{"compound": "4H-SiC", "space_group": "P63mc", "system": "interstitial Au", "method": "DFT (r2SCAN)", "remark": "the guest may have taken a host atom's site", "nearest-neighbour Au–C distance, charge state +2 [Å]": 2.06}